| crystal | system | theory | remark | In 1s binding energy shift without final-state effects, relative to the In average in the defect-free film [eV] | initial-state contribution to the In 1s binding energy shift, referenced to the same atom with no defect present [eV] |
|---|---|---|---|---|---|
| amorphous In-Zn oxide (In:Zn = 5:1) | In atom (with a share of the trapped electrons; neighbours O at 2.10, 2.17 and 2.24 Å; nearest metal In at 2.78 Å; 3.39 Å from the defect) at an O vacancy holding one H (charge -1; as H on metal; the missing O was bonded to 3 In; nearest metals In at 1.9 Å, In at 2.0 Å, In at 3.4 Å, In at 3.5 Å and Zn at 3.5 Å) | r2SCAN | not checked against measurements; a learned potential made the glass; it may ionize in a larger cell; metals trap two of the electrons, and in HSE06 such forms are almost never as stable as charge +1; without the cell's charged background, about 0.2 eV higher per unit of positive charge; with the core hole its sign may differ | 0.38 | 0.16 |